Simulation summary

1. HfGeSi2N4O2 (P1): PBE crystallographic density Dx 4.596 g/cm^3, average distance from each atom to its closest neighbor 1.726 Å, lattice parameter a 5.161 Å, unit cell dimension b 5.597 Å, cell length c 5.622 Å, average Hf-site bond length (4 nearest neighbors) 2.022 Å